Simulation summary

formula, space group, theory, volume per atom [Å³/atom]
Ti6PdPt, "Pm-3, #200", OFR2, 16